- SbOF$_3$ (P-1): r²SCAN and r²SCAN+rVV10 highest polar longitudinal frequency 881 cm-1
- YVO$_3$ (C2/c): r²SCAN+U and HSE06 highest polar longitudinal frequency 738 cm-1